r2SCAN+rVV10 with HSE06 band edges predicts that C16H12N2O8 [P-1, #2] has an n-type doping limit (E_CBM − E_F) of 3.06 eV.